At the r2SCAN+rVV10 level, an unsupported (010) nanosheet comprising 7 cationic layers of orthorhombic Pca21-ZrO2 (polar axis c, bare) (remark: not checked against measurements; the k-mesh can miss a band edge) shows an EA (bulk band edge, higher-vacuum-level surface) of 3.31 eV and an EA (bulk band edge, lower-vacuum-level surface) of 3.18 eV.
According to HSE06-D3//r2SCAN+rVV10, HNMe2 adsorbed on amorphous Si3N4 with 4.3 NH2 and 4.3 NH per nm² (coverage 0.86 per nm², intact) (remark: not checked against measurements; one small patch, and a learned potential made the glass; the surface is metastable, as it has a lower form) has an E_ad (negative values indicate attraction to the surface) of -0.79 eV.